Calculated properties

orthorhombic Ba$_2$Fe$_6$O$_{11}$ in Pnnm by r²SCAN+U shifted to the HSE06 gap -> long-wavelength limit of the optical refractive index n$_∞$ 2.04, electronic part of the relative permittivity (ε$_{el}$) 4.14, n(589 nm) 2.11, long-wavelength Δn 0.014, optical birefringence at 589 nm 0.021, Abbe number V$_d$ 17
orthorhombic Sc$_{12}$Ni$_5$In in Immm by DFT (r2SCAN) -> average volume per atom 19.7 Å3/atom